First-principles data

| Crystal | Case | Method | Remark | log10 of the forward rate constant in s⁻¹ at 200 °C | log10 of the forward rate constant in s⁻¹ at 300 °C | log10 of the forward rate constant in s⁻¹ at 400 °C |
|---|---|---|---|---|---|---|
| SiCl$_{3}$* dissociation into SiCl$_{2}$* and Cl* on Si-terminated NiSi$_{2}$(111) with 7.8 preadsorbed O atoms per nm² | slab area 1.15 × 10⁻¹⁴ cm² per cell | harmonic transition-state theory on r2SCAN+rVV10//rev-vdW-DF2 | the same calculation in rev-vdW-DF2 missed its lab check on clean surfaces' barriers; the surface itself rearranges; the layer rearranges into a lower form than its reference; the layer has a lower arrangement that the search missed; counts from the reactant's rearranged layer; the search may have missed a lower arrangement of the layer; may include a further rebuilding of the surface; may be too fast, as any rise to the separated fragments isn't counted | 10.3 | 10.7 | 11.0 |